First-principles data

Calculations on the aqueous etching reaction in which HF acts with H$_{3}$PO$_{4}$ to split the Si–N bond of Si(NH$_{2}$)F$_{2}$-NHSiH$_{3}$ (a model cluster for Si3N4) (3 additional explicit water molecules, 1 M preassociated etchant, associative pathway) with ωB97M-V/SMD//B3LYP-D4 (remark: this method missed its lab check; no saddle was found, so a constrained structure stands in for it) yield a relative electronic energy of TS1 (Si–O formation and H transfer, separated reactants set to zero) of -14.1 kJ mol⁻¹ and an electronic energy of the fourth saddle point (Si–O dissociation step) relative to the separated-reactant asymptote of -109.7 kJ mol⁻¹.
Calculations on the breaking of the Ge-O bond by H$_{3}$PO$_{4}$(aq) in germanium silicate modeled as the cluster GeF$_{3}$-OSi(OH)$_{3}$ (3 additional explicit water molecules, 1 M etchant, associative mechanism) with ωB97M-V/SMD//B3LYP-D4 (remark: this method missed its lab check; no saddle was found, so a constrained structure stands in for it) yield a TS1 electronic energy relative to the free reactants (Ge-O bond forms) of -51.3 kJ mol⁻¹.
Calculations on the OH⁻/N(CH$_{3}$)$_{4}$⁺ etching of the Ge-H bond of the Ge(GeH$_{3}$)$_{3}$-H cluster (model for Ge) in water (microsolvated by 3 additional H2O, c(preassociated etchant) = 1 mol/L, direct path without an adduct) with ωB97M-V/SMD//B3LYP-D4 (remark: this method missed its lab check; no saddle was found, so a constrained structure stands in for it) yield an electronic energy of TS1 relative to separated reactants, Ge–O forming and Ge–H breaking of 65.5 kJ mol⁻¹.